First-principles data

ZnBeSe2 [Cm] by r²SCAN -> rms displacement along one axis at 298 K (Zn) 0.102 Å, rms displacement along one axis at 298 K (Be) 0.099 Å, rms displacement along one axis at 298 K (Se) 0.085 Å
ordered Sn$_{0.5}$Ge$_{0.5}$Se$_2$ [P$\bar{4}$2c, no. 112] by r²SCAN+rVV10 -> rms displacement along one axis at 298 K (Sn) 0.115 Å, rms displacement along one axis at 298 K (Ge) 0.116 Å, rms displacement along one axis at 298 K (Se) 0.136 Å
alpha-sodium metavanadate by r²SCAN -> rms displacement along one axis at 298 K (Na) 0.132 Å, rms displacement along one axis at 298 K (V) 0.102 Å, rms displacement along one axis at 298 K (O) 0.135 Å
Li2Ga2GeS6 [Fdd2] by r²SCAN -> rms displacement along one axis at 298 K (Li) 0.208 Å, rms displacement along one axis at 298 K (Ga) 0.110 Å, rms displacement along one axis at 298 K (Ge) 0.103 Å, rms displacement along one axis at 298 K (S) 0.121 Å